1. B8As4Bi3Sb (I-4m2): DFT (PBE) directionally averaged hole effective mass (harmonic mean) 0.192 m_e, alloy formation enthalpy from the P4̄m2 parent compounds B₂AsSb and B₂AsBi 3.110 meV atom⁻¹
2. PtRu₃ (Imm2), (100) facet, 6.8 Å film: MACE-MPA-0 (machine-learned potential) surface formation energy 2.8 J/m²
3. 2H-niobium disulfide, freestanding sheet, 2 layers: PBE+D3(BJ) cleavage energy 0.5 J/m²
4. CuPt-ordered Ga2PAs (R3m), (11-20) surface, 8.0 Å film: SCAN CBM depth below vacuum 4.0 eV
5. ZnHg₅Se₃Te₃ (Cm): Stillinger-Weber (force field) compression modulus 50 GPa
6. delta′-niobium nitride, (101̄0) facet, 5.2 Å film: DFT (PBE) surface formation energy 2.1 J/m²
7. rubidium sulfide, (111) thin film, about 9 Å thick, with K for the outermost Rb: PBEsol+SOC ionization energy 3.3 eV
8. anatase titanium dioxide (I4₁/amd), (110) facet, 6.7 Å film: HSEsol computed minimum direct energy gap 3.683 eV; vs measured: bulk TiO2 (anatase, I41/amd): smallest direct gap = 3.5 eV
9. Zn₂CdMgSi₂O₈ (C2/m): r2SCAN meta-GGA density 5.262 g/cm³, average nearest-neighbor distance 1.799 Å, unit-cell edge length a 10.03 Å, cell length b 5.871 Å, c lattice constant 5.868 Å, conventional unit cell angle β 124.4 °
10. Bi5SbTe9 (Cm): PBE+D3(BJ) unit-cell edge length a 7.564 Å, cell length b 13.10 Å, c lattice constant 10.40 Å
11. MoWSTe₃ (P3m1), Bi_Mo center, 1 in 4: DFT-LDA (remark: doubtful: it includes the strain energy of another functional's geometry) energy of substitution 3.6 eV
12. alpha-Bi₂SeO₅ (Aem2), Ge_Bi center (3-fold site), 1 in 8: r2SCAN+rVV10 total spin magnetic moment of the cell 1 μB, largest single-site spin moment (m_max) 0.364 μB
13. Hf₂GeSiO₈ (I4̄), neutral V_Hf center (site 2 of 2), 24-atom cell: DFT (PBE) average displacement of first-nearest-neighbor atoms away from the defect site 0.141 Å, largest host-atom relaxation distance 0.282 Å
14. MoHfAl₂O₈ (Cm): r2SCAN meta-GGA average bond length from Al to its 5 closest atoms 1.899 Å
15. rock-salt sodium chloride, (110) facet, 15.8 Å film: DFT (PBEsol) CBM depth below vacuum 1.9 eV; vs measured: NaCl (Fm-3m): electron affinity = 0.5 eV (single crystal, from Ag vacuum threshold minus Ag contact barrier, internal photoemission threshold)
16. scandium diboride, (112̄0) thin film, about 11 Å thick, with Zr for the outermost Sc: DFT (PBE) computed energy gap 0.0 eV
17. Ti₂ZrHfN₄ (P2/m), Na_Hf center, 1 in 4: DFT (PBE) unit-cell edge length a 5.395 Å, cell length b 3.128 Å, c lattice constant 5.412 Å, mean dopant-site bond length (CN = 6) 2.304 Å, change in average atomic volume -0.298 %
18. rock-salt ZrN (Fm-3m), (110) surface, 9.8 Å film: DFT (PBEsol) density of states N(E) averaged over approximately EF ± 0.2 eV 0.324 states/eV per atom
19. Ag₃Pd (P6̄m2), (112̄0) facet, 7.0 Å film: r2SCAN meta-GGA vacuum work function 4.3 eV
20. ZrSeTe (P-3m1), As substituting for Se, 1 in 8: DFT (PBEsol) density of states N(E) averaged over approximately EF ± 0.4 eV 0.281 states/eV per atom
21. ZrHfGe₂O₈ (I4̄), neutral V_Ge center (site 2 of 2), 24-atom cell: DFT (PBE) total spin magnetic moment of the cell 4 μB, largest single-site spin moment (m_max) 0.787 μB
22. ZnMgGe₂O₆ (R3), Au_Zn center, 1 in 4: SevenNet-0+D3(BJ) (machine-learned potential) energy of substitution 4.2 eV
23. ZnSiPAs, (11-20) film, about 8 Å thick (on the ordered crystal's own axes), with Sb for the outermost As: DFT (PBEsol) ionization energy 4.7 eV
24. pyrite-type nickel disulfide, (110) facet, 7.8 Å film: DFT (PBEsol) vacuum work function 5.2 eV